Simulation summary

DFT (LDA) gives UNBr [P4/nmm, #129] (remark: doubtful) a near-Fermi-level density of states (DOS, window half-width ≈ 0.2 eV) of 1.983 states/eV per atom and a DOS spin polarization near E_F of 99.70 %.

MS0 gives PbHgSSe [P2/m] a ΔH_f of -0.21 eV per atom.